Simulation summary

At the transition-state theory on r2SCAN+rVV10 level, the reaction SiH3Cl(g) → SiH3* + Cl* (dissociative adsorption) at neighbouring atoms of two dimers in one row (bare Si and bare Si) on otherwise H-saturated Si(001)(2×1) (surface cell area 2.36 nm²) (remark: this method missed its lab check on barriers) shows a base-10 logarithm of the per-site rate (s⁻¹, per free site) of barrier crossing from the gas at 1 Torr and 400 °C of 2.0, a base-10 logarithm of the per-site rate (s⁻¹, per free site) of barrier crossing from the gas at 1 Torr and 600 °C of 2.1, a base-10 logarithm of the per-site rate (s⁻¹, per free site) of barrier crossing from the gas at 1 Torr and 800 °C of 2.2, a base-10 logarithm of the per-site rate (s⁻¹, per free site) of barrier crossing from the gas at 1 Torr and 1000 °C of 2.2, a log10(k/s⁻¹) from the adsorbed state at 400 °C of 10.0 and a log10(k/s⁻¹) from the adsorbed state at 600 °C of 10.4.
According to transition-state theory on ωB97M-V//r2SCAN+rVV10, the ligand transfer O* + NbF5 → O-NbF4* + F*, which hands F to a top Si atom (originally bonded to 4 O) on amorphous SiO2 at a free-OH density of 1.4 nm⁻² (surface unit cell of 1.45 nm²) (remark: not checked against measurements; a lower path may exist; one patch of a glass that a learned potential made; the site is in a strained three-membered ring; the surface is metastable, as it has a lower form) has a log10 of the rate per empty site in s⁻¹ for gas-phase reactant at 1 Torr crossing the barrier at 250 °C of -2.5, a log10 of the rate per empty site in s⁻¹ for gas-phase reactant at 1 Torr crossing the barrier at 350 °C of -2.3, a log10(k/s⁻¹) from the adsorbed state at 150 °C of -3.4, a log10(k/s⁻¹) from the adsorbed state at 250 °C of -0.6 and a log10(k/s⁻¹) from the adsorbed state at 350 °C of 1.3.